Simulation summary

Pb2MgTeO6 (Fm-3m)
functional: r2SCAN
bulk over shear modulus: 1.90
longitudinal sound speed: 5.18 km/s
transverse sound speed: 2.88 km/s
mean sound speed: 3.21 km/s
Debye temperature: 409 K
minimum lattice thermal conductivity: 1.1 W/(m K)

orthorhombic Fe5Ge (Cmmm)
functional: r2SCAN
field gradient Vzz (Ge): 2.81 ×10²¹ V/m²
field gradient's asymmetry (Ge): 0.47
quadrupole coupling size (Ge): 13.3 MHz
highest NQR line (Ge): 2.18 MHz

Sr2GdCu2RuO8 (P4/mmm), 99Ru Mössbauer spectrum
functional: r2SCAN
isomer shift against Ru metal (Ru): 0.02 mm/s
quadrupole coupling (Ru): -0.99 mm/s
field gradient Vzz (Ru): -12.8 ×10²¹ V/m²
field gradient's asymmetry (Ru): 0.00

cubic TiNiIrZn (F-43m)
functional: r2SCAN
electrons per atom (filled shells, Zn 3d): 9.9
band centre from the Fermi level (filled shells, Zn 3d): -7.43 eV

orthorhombic Ti3Cu4Ga4 (Immm)
functional: r2SCAN
volume: 14.2 Å³ per atom

monoclinic CrSbO5 (C2/c)
functional: HSE06
calculated band gap: 2.38 eV

tetragonal Ce2PdCuSb4 (P-4m2)
functional: r²SCAN+rVV10
nearest neighbours (Cu–Sb): 2.68 Å
nearest neighbours (Pd–Sb): 2.68 Å
nearest neighbours (Sb–Sb): 3.09 Å
nearest neighbours (Ce–Sb): 3.23 Å

Cu13Ge3WS16 (P-43n)
functional: r2SCAN
remark: metallic, and in good metals electrons carry most of the heat
bulk over shear modulus: 2.26
longitudinal sound speed: 5.08 km/s
transverse sound speed: 2.68 km/s
mean sound speed: 2.99 km/s
Debye temperature: 341 K
minimum lattice thermal conductivity: 0.85 W/(m K)

orthorhombic Sc3As2 (Pnma)
functional: r2SCAN
elastic constant (C44): 65.6 GPa
elastic constant (C55): 61.5 GPa
elastic constant (C66): 64.8 GPa

orthorhombic Ba2GaTeSe5 (Cmc21)
functional: r²SCAN+rVV10
electrons per atom (filled shells, Ba 5p): 6.0
band centre from the Fermi level (filled shells, Ba 5p): -13.41 eV
electrons per atom (filled shells, Ga 4s): 1.1
band centre from the Fermi level (filled shells, Ga 4s): -7.60 eV
electrons per atom (filled shells, Ga 4p): 1.8
electrons per atom (filled shells, Te 5s): 1.9

YAu8Al2 (C2/m)
functional: r2SCAN
states at Fermi level with spin-orbit coupling: 0.27 per eV per atom

triclinic C17H14Cl2O3 (P-1)
functional: r²SCAN+rVV10
electron density of states mass: 7.2 m_e
effective density of conduction states at 300 K: 4.8e+20 per cm³
distance to the next conduction band: 0.02 eV
hole density of states mass: 15 m_e
effective density of valence states at 300 K: 1.4e+21 per cm³
distance to the next valence band: 0.01 eV